Computed values

Within v2-sregTM, ordered AgBr0.5I1.5 in Pm is found to have an electronic DOS in a window of about ±0.4 eV centered on the Fermi energy of 0.565 states/eV per atom.

TaRhNiMn in I-4m2 was studied in GGA-PBEsol, where its electronic DOS in a window of about ±0.4 eV centered on the Fermi energy equals 0.833 states/eV per atom and its largest on-site spin moment equals 2.406 μ_B.

In7N3As3Sb in Imm2 was studied in r2SCAN+D3(BJ), where its electronic DOS in a window of about ±0.4 eV centered on the Fermi energy equals 0.124 states/eV per atom.

Cs2CoCl4F2 in I4/mmm was studied in PBEsol+SOC, where its electronic DOS in a window of about ±0.4 eV centered on the Fermi energy equals 0.656 states/eV per atom, its largest on-site spin moment equals 0.836 μ_B and its largest absolute orbital contribution to an atom's magnetic moment equals 0.279 μ_B.